First-principles data

1. BaInAuGe2 in I4mm, no. 107, tin replacing germanium, 1 of 10 replaced: r2SCAN lattice constant a 4.809 Å, lattice constant c 10.83 Å, mean distance from the doped site to its 4 nearest neighbours 2.853 Å, change in volume per atom 1.527 %